Computed values

| Crystal | Symmetry | Case | Theory | Remark | Result |
|---|---|---|---|---|---|
| Hf3Ni2Ge3 | Cmcm, No. 63 | - | GGA-PBEsol | - | compression modulus 168 GPa |
| Li2TlAsI6 | R-3, No. 148 | - | r²SCAN | doubtful | CBM effective mass 0.55 m_e |
| Li3Ce2C4O12F | P63/mmc, No. 194 | - | MGGAC | - | maximum site-projected spin moment 1.021 μ_B |
| Sr2CoOsO6(100) slab | I4/m, No. 87 | 11.0 Å film | SOGGA | doubtful | theoretical band gap 0.00 eV |